DFT results

formula  symmetry  case  functional  remark  surface energy σ [J/m2]
Cs₂KInCl₆ (cesium potassium indium chloride)  Fm-3m, cubic  (110)-oriented surface, 7.7 Å thick film  r²SCAN+SOC  doubtful: it includes the strain energy of another functional's geometry  0.2
ZrNiGe (zirconium nickel germanide)  Pnma, orthorhombic  (001)-oriented surface, 7.3 Å thick film  PET-OMAD-S (machine-learned potential)  -  2.4
Cu₂Sb₃ (copper antimonide)  R-3c, rhombohedral  (10-11)-oriented surface, 8.4 Å thick film  SevenNet-0 (machine-learned potential)  -  0.3
Zn₅S₂SeTe₂  R3m, rhombohedral  (11-20)-oriented surface, 8.1 Å thick film  r²SCAN+SOC  doubtful: it includes the strain energy of another functional's geometry  0.3
Hf4FeSi  P4/mcc  (110) surface, 9.0 Å film  SevenNet-l3i5 (machine-learned potential)  -  1.5
AlGa₂N₂P  Imm2, orthorhombic  (100)-oriented surface, 6.8 Å thick film  DFT-HSE06  -  1.0
KPtO6I  P312  (11-20) surface, 7.8 Å film  DFT-HSE06  -  1.2
intermetallic Ta₅W₄Ru  P4/mmm, tetragonal  (110)-oriented surface, 4.5 Å thick film  r²SCAN+SOC  doubtful: it includes the strain energy of another functional's geometry  3.1